formula & symmetry & case & functional & remark & result \\
\hline
monoclinic HfO$_{2}$ & - & $\mathrm{Hf_{i}}$, spin-polarized, total moment 1 μB at charge state +1 and 0 μB at charge state 0, not the lowest-energy structure but a metastable one at charge state +1 & DD-r2SCAN + one-dimensional multiphonon theory with HSE06 coupling & near or past the s-wave limit, so it only shows fast capture; depends on where the coupling is taken; such values missed their lab check badly, and real capture can be far faster & direct multiphonon electron capture cross-section at 300 K, charge state +1 5.9e-15 cm² \\
4H-SiC & P6$_{3}$mc & $\mathrm{Rh_{Si}}$, at a hexagonal (h) Si lattice site, total spin moment 1 μB in the 0 charge state and 2 μB in the -1 charge state & r2SCAN + one-dimensional multiphonon theory with HSE06 coupling & from an extrapolated curve; other routes probably dominate; such values missed their lab check badly, and real capture can be far faster & direct multiphonon electron capture cross-section at 300 K, charge state 0 1.3e-16 cm²; direct multiphonon-emission cross section for valence-band hole capture at 300 K, q = -1 2.3e-23 cm² \\
InGaZnO$_{4}$ & P2/m & $\mathrm{V_{O}}$, ordered-cation cell, O site, neighbours 3 In + 1 Zn, d$_{avg}$ = 2.12 Å, M = 0 μB (q = +2), M = 1 μB (q = +1), metastable at q = +2 & r2SCAN + one-dimensional multiphonon theory with HSE06 coupling & one charge is never the lowest (negative U); from an extrapolated curve; near or past the s-wave limit, so it only shows fast capture; such values missed their lab check badly, and real capture can be far faster & direct multiphonon electron capture cross-section at 300 K, charge state +2 1.2e-13 cm² \\
beta-Si$_{3}$N$_{4}$ & - & $\mathrm{O_{N}}$, N site surrounded by 3 Si atoms averaging 1.73 Å away, m$_{tot}$(q = +1) = 0 μB, m$_{tot}$(q = 0) = 1 μB & HSE06 + one-dimensional multiphonon theory & one charge is never the lowest (negative U); one vibration describes it poorly; such values missed their lab check badly, and real capture can be far faster & direct multiphonon-emission cross section for valence-band hole capture at 300 K, q = 0 2.2e-21 cm²; direct multiphonon-emission cross section for valence-band hole capture at 150 K, q = 0 9.8e-22 cm²; direct multiphonon-emission cross section for valence-band hole capture at 450 K, q = 0 6.4e-21 cm²; direct multiphonon hole capture coefficient at 300 K for the defect in charge state 0 2.6e-14 cm³/s; E$_{a}$ of the hole-capture cross-section σ$_{p}$(T) around 300 K (initial charge state q = 0) 0.05 eV \\
wurtzite GaN & - & $\mathrm{V_{Ga}}$-$\mathrm{H_{i}}$, total magnetic moment 1 μB for q = -1 and 0 μB for q = -2 & r2SCAN + one-dimensional multiphonon theory with HSE06 coupling & from an extrapolated curve; other routes probably dominate; such values missed their lab check badly, and real capture can be far faster & direct multiphonon-emission cross section for valence-band hole capture at 300 K, q = -2 3.1e-18 cm² \\